Simulation summary

compound  symmetry  case  method  result
CrTi₂Si₆  C222, No. 21  -  r²SCAN  density of states within about 0.2 eV of the Fermi level 0.333 states/eV per atom
Al₂InZnMg  I4mm, No. 107  -  rMS-RPBEl  density of states within about 0.2 eV of the Fermi level 0.251 states/eV per atom
PtFe₈Mn  Cmmm, No. 65  -  r²SCAN  density of states within about 0.2 eV of the Fermi level 0.557 states/eV per atom; spin polarisation near the Fermi level -49.98 %; largest spin moment on one atom 3.435 μB
ordered Mg₀.₈Hg₀.₂Te  R3̄m, No. 166  P = 1 GPa  LDA  density of states within about 0.2 eV of the Fermi level 0.217 states/eV per atom